Simulation summary

r²SCAN+U run on Mo2O11P2 (P-1) finished: enthalpy of formation = -2.14 eV per atom
HSE06 run on PtLaP (P63/mmc) finished: enthalpy of formation = -1.59 eV per atom
PBE run on spinel cobalt(II,III) oxide finished: enthalpy of formation = -1.02 eV per atom [observed: formation enthalpy = -910 kJ/mol (298.15 K, emf)]
r²SCAN+rVV10 run on Ti2AlCsO6 (C2/c) finished: enthalpy of formation = -3.20 eV per atom
r2SCAN run on VNiO3 (C2/m) finished: enthalpy of formation = -1.98 eV per atom
r2SCAN run on Sr2AlPaO6 (I4/m) finished: enthalpy of formation = -3.47 eV per atom
r2SCAN run on potassium alanate (KAlH4) (Cmcm) finished: enthalpy of formation = -0.26 eV per atom [observed: KAlH4 (Pnma): formation enthalpy = -183.7 kJ/mol (single crystal, 298 K)]
r2SCAN run on Rh4Fe3Sb (P4/mmm) finished: enthalpy of formation = -0.16 eV per atom
r2SCAN run on Zn3Nd (Pnma) finished: enthalpy of formation = -0.38 eV per atom
r²SCAN+U run on V4O5F (C2) finished: enthalpy of formation = -2.53 eV per atom
r²SCAN+U run on Ni(VO)2(PO4)2 (P21/c) finished: enthalpy of formation = -2.37 eV per atom
r2SCAN run on NaCl-type cadmium selenide finished: enthalpy of formation = -0.66 eV per atom [observed: CdSe (P63mc): formation enthalpy = -136.4 kJ/mol]
r²SCAN+rVV10 run on AgF2 (C2/m) finished: enthalpy of formation = -1.26 eV per atom [observed: AgF2 (Pbca): formation enthalpy = -86 kcal/mol (298 K)]
PBE run on OsNb4TaSi2 (I4/mcm) finished: enthalpy of formation = -0.42 eV per atom
r2SCAN run on FeSr4OSe4 (R-3m) finished: enthalpy of formation = -2.09 eV per atom
r2SCAN run on Mn3Zn2Si5N10 (Cm) finished: enthalpy of formation = -0.95 eV per atom